Computed values

With r2SCAN, we obtain for monoclinic TaSbO5 in Pm, no. 6 (-3% isotropic strain within the (001) plane) a calculated band gap of 2.43 eV.